Simulation summary

compound  case  method  remark  result
amorphous SiC:H with a hydrogen content of 42 at.% (simulation cell Si40C44H60)  reaction Si-CH3 + HF → Si-F + CH4 of one molecule with one Si-CH3 bond, for cleavage of one typical 1.88 Å bond between the attacked Si center with 1 H and 3 C ligands and a leaving C connected to 3 H and 1 Si at 109, 111 and 115 degrees to that bond  r²SCAN+rVV10  this method missed its lab check on reaction energies; the glass is a bond-switching model  free energy change of the reaction at 25 °C with the by-product evolved as gas and every gaseous species at 1 bar -1.71 eV; free energy change of the reaction at 400 °C with the by-product evolved as gas and every gaseous species at 1 bar -1.69 eV; free energy change of the reaction at 900 °C with the by-product evolved as gas and every gaseous species at 1 bar -1.63 eV
hydrogenated amorphous silicon nitride (SiN:H) with 20% H (modelled as Si44N62H26)  reaction Si-N + CH3OH → Si-OCH3 + H-N of one molecule with one Si-N bond, at one 1.74 Å bond picked as typical, with the attacked Si bonded to 1 H and 3 N, and the leaving N to 3 Si at angles of 111° and 126° to the bond  r²SCAN+rVV10  this method missed its lab check on reaction energies; the glass is a bond-switching model; the attacked bond doesn't fully break  G(products) − G(reactants) at 25 °C with each gas at 1 bar 2.84 eV; G(products) − G(reactants) at 400 °C with each gas at 1 bar 3.64 eV; G(products) − G(reactants) at 900 °C with each gas at 1 bar 4.66 eV
BPSG (Si28B6P4O75 model, Si:B:P = 14:3:2)  reaction B-O + HF → B-F + H-O of one molecule with one B-O bond, at one 1.37 Å bond between the attacked B (bonded to 3 O) and the leaving O (bonded to 1 B and 1 Si, bond angle 127°), selected for its low transition state  r²SCAN+rVV10  this method missed its lab check on reaction energies; the glass is a bond-switching model  G(products) − G(reactants) at 25 °C with each gas at 1 bar -0.11 eV; G(products) − G(reactants) at 400 °C with each gas at 1 bar 0.44 eV; G(products) − G(reactants) at 900 °C with each gas at 1 bar 1.14 eV
amorphous Si36N22C28H54 (SiCN:H, [H] = 39 at.%)  reaction Si-CH3 + HF → Si-F + CH4 of one molecule with one Si-CH3 bond, representative scissile bond of 1.86 Å, attacked Si center bearing 3 N and 1 C, departing C bearing 3 H and 1 Si, angled 109°, 112° and 113° from that bond  r²SCAN+rVV10  this method missed its lab check on reaction energies; the glass is a bond-switching model  free energy change of the reaction at 25 °C with the by-product evolved as gas and every gaseous species at 1 bar -1.65 eV; free energy change of the reaction at 400 °C with the by-product evolved as gas and every gaseous species at 1 bar -1.62 eV; free energy change of the reaction at 900 °C with the by-product evolved as gas and every gaseous species at 1 bar -1.55 eV
vitreous HfSiO4  reaction Hf-O + NH3 → Hf-NH2 + H-O of one molecule with one Hf-O bond, one representative scissile bond (2.11 Å), attacked Hf centre bound to 6 O, leaving-group O bound to 1 Si and 2 Hf at 92° and 135° to the scissile bond  r²SCAN+rVV10  this method missed its lab check on reaction energies; a learned potential made the glass; other bonds change too; the search is unsure in glasses with a metal; the attacked bond doesn't fully break  G(products) − G(reactants) at 25 °C with each gas at 1 bar 1.88 eV; G(products) − G(reactants) at 400 °C with each gas at 1 bar 2.54 eV; G(products) − G(reactants) at 900 °C with each gas at 1 bar 3.37 eV
SiOₓ glass (x = 1.5, simulated as Si44O66)  reaction Si-Si + HF → Si-F + H-Si of one molecule with one Si-Si bond, at one 2.34 Å bond picked as typical, with the attacked Si bonded to 2 O and 2 Si, and the leaving Si to 4 Si at angles of 96°, 97° and 104° to the bond  r²SCAN+rVV10  this method missed its lab check on reaction energies; the glass is a bond-switching model  G(products) − G(reactants) at 25 °C with each gas at 1 bar -0.40 eV; G(products) − G(reactants) at 400 °C with each gas at 1 bar 0.18 eV; G(products) − G(reactants) at 900 °C with each gas at 1 bar 0.92 eV
vitreous HfO2  reaction Hf-O + HBr → Hf-Br + H-O of one molecule with one Hf-O bond, one bond selected for low E_TS, r = 2.21 Å, CN(attacked Hf) = 7 O, CN(leaving O) = 3 Hf, θ(Hf–O–Hf) = 93° and 122° relative to the bond  r²SCAN+rVV10  this method missed its lab check on reaction energies; a learned potential made the glass; other bonds change too; the search is unsure in glasses with a metal; the molecule splits at another bond first; the attacked bond doesn't fully break  G(products) − G(reactants) at 25 °C with each gas at 1 bar 1.85 eV; G(products) − G(reactants) at 400 °C with each gas at 1 bar 2.48 eV; G(products) − G(reactants) at 900 °C with each gas at 1 bar 3.29 eV
vitreous Y2Si2O7  reaction Y-O + H2O → Y-OH + H-O of one molecule with one Y-O bond, at one 2.26 Å bond picked for a low product, with the attacked Y bonded to 8 O, and the leaving O to 1 Si and 2 Y at angles of 98° and 141° to the bond  r²SCAN+rVV10  this method missed its lab check on reaction energies; a learned potential made the glass; other bonds change too; the search is unsure in glasses with a metal; the attacked bond doesn't fully break  G(products) − G(reactants) at 25 °C with each gas at 1 bar -1.17 eV; G(products) − G(reactants) at 400 °C with each gas at 1 bar -0.53 eV; G(products) − G(reactants) at 900 °C with each gas at 1 bar 0.28 eV
amorphous hydrogenated silicon-rich nitride (SiN:H) with 13 atomic percent hydrogen (simulation cell Si52N56H16)  reaction Si-N + NH3 → Si-NH2 + H-N of one molecule with one Si-N bond, bond selected as typical, Si–N distance 1.75 Å, first shell of 4 N for the attacked Si and 3 Si for the leaving N, Si–N–Si angles involving the bond 118°, 127°  r²SCAN+rVV10  this method missed its lab check on reaction energies; the glass is a bond-switching model; the attacked bond doesn't fully break  G(products) − G(reactants) at 25 °C with each gas at 1 bar 2.29 eV; G(products) − G(reactants) at 400 °C with each gas at 1 bar 2.92 eV; G(products) − G(reactants) at 900 °C with each gas at 1 bar 3.71 eV
organosilicate glass (SiCOH) with CH2 as a quarter of its bridges (modelled as Si32C16O48H32)  reaction Si-C + HF → Si-F + H-C of one molecule with one Si-C bond, at one 1.86 Å bond picked as typical, with the attacked Si bonded to 2 O and 2 C, and the leaving C to 2 H and 2 Si at angles of 108°, 110° and 118° to the bond  r²SCAN+rVV10  this method missed its lab check on reaction energies; the glass is a bond-switching model  G(products) − G(reactants) at 25 °C with each gas at 1 bar -0.38 eV; G(products) − G(reactants) at 400 °C with each gas at 1 bar 0.18 eV; G(products) − G(reactants) at 900 °C with each gas at 1 bar 0.90 eV
low-density non-crystalline SiO2  reaction Si-O + HF → Si-F + H-O of one molecule with one Si-O bond, for cleavage of one 1.61 Å bond selected for a low transition-state energy, where the attacked Si has 4 O neighbors and the departing O has 2 Si neighbors, with an Si–O–Si angle of 125°  r²SCAN+rVV10  this method missed its lab check on reaction energies; the glass is a bond-switching model  G(products) − G(reactants) at 25 °C with each gas at 1 bar 0.07 eV; G(products) − G(reactants) at 400 °C with each gas at 1 bar 0.61 eV; G(products) − G(reactants) at 900 °C with each gas at 1 bar 1.30 eV
hydrogen-free silicon oxycarbide glass with 9 atomic percent carbon (simulated as Si42C10O64)  reaction Si-O + H2O → Si-OH + H-O of one molecule with one Si-O bond, attack at the Si of one SiO4 unit, 1.61 Å bond taken as typical, leaving O shared by 2 Si with a bridging angle of 129°  r²SCAN+rVV10  this method missed its lab check on reaction energies; the glass is a bond-switching model; the attacked bond doesn't fully break  G(products) − G(reactants) at 25 °C with each gas at 1 bar 0.88 eV; G(products) − G(reactants) at 400 °C with each gas at 1 bar 1.50 eV; G(products) − G(reactants) at 900 °C with each gas at 1 bar 2.28 eV
vitreous Na2Si2O5  reaction Si-O + H2O → Si-OH + H-O of one molecule with one Si-O bond, attack at Si 4-fold coordinated by O, leaving O linked to 2 Si and 1 Na at 92° and 150° to the reacting bond, one 1.67 Å bond chosen for low product energy  r²SCAN+rVV10  this method missed its lab check on reaction energies; a learned potential made the glass; other bonds change too; the search is unsure in glasses with a metal  G(products) − G(reactants) at 25 °C with each gas at 1 bar -0.87 eV; G(products) − G(reactants) at 400 °C with each gas at 1 bar -0.22 eV; G(products) − G(reactants) at 900 °C with each gas at 1 bar 0.60 eV
amorphous GeS2  reaction Ge-S + H2O → Ge-OH + H-S of one molecule with one Ge-S bond, at one 2.23 Å bond picked as typical, with the attacked Ge bonded to 4 S, and the leaving S to 2 Ge at an angle of 109° to the bond  r²SCAN+rVV10  this method missed its lab check on reaction energies; a learned potential made the glass  G(products) − G(reactants) at 25 °C with each gas at 1 bar 0.86 eV; G(products) − G(reactants) at 400 °C with each gas at 1 bar 1.46 eV; G(products) − G(reactants) at 900 °C with each gas at 1 bar 2.20 eV
amorphous organosilicate dielectric (SiCOH) containing one -CH3 group per silicon atom (simulated as Si22C22O33H66)  reaction Si-O + HBr → Si-Br + H-O of one molecule with one Si-O bond, at one 1.64 Å bond picked for a low transition state, with the attacked Si bonded to O at 1.62, O at 1.64, O at 1.65 and C at 1.84 Å, and the leaving O to 2 Si at an angle of 127° to the bond  r²SCAN+rVV10  this method missed its lab check on reaction energies; the glass is a bond-switching model  G(products) − G(reactants) at 25 °C with each gas at 1 bar 0.71 eV; G(products) − G(reactants) at 400 °C with each gas at 1 bar 1.26 eV; G(products) − G(reactants) at 900 °C with each gas at 1 bar 1.95 eV
SiO2 glass with six Si atoms per OH group (represented by Si36O75H6)  reaction Si-O + H2O → Si-OH + H-O of one molecule with one Si-O bond, attack at the Si of one SiO4 unit, 1.62 Å bond taken as typical, leaving O shared by 2 Si with a bridging angle of 131°  r²SCAN+rVV10  this method missed its lab check on reaction energies; the glass is a bond-switching model  G(products) − G(reactants) at 25 °C with each gas at 1 bar 0.96 eV; G(products) − G(reactants) at 400 °C with each gas at 1 bar 1.57 eV; G(products) − G(reactants) at 900 °C with each gas at 1 bar 2.35 eV